Calculated properties

At the DFT (r2SCAN) level, bismuth at the aluminum position in corundum (Al2O3) (net magnetization 1 μB (q = +1), 0 μB (q = 0)) (remark: such barriers missed their lab check, and real ones can be far lower) shows a classical activation energy for hole capture at charge 0, from the CC diagram of 0.30 eV and a Marcus activation energy for hole capture by the defect in charge state 0 of 0.21 eV.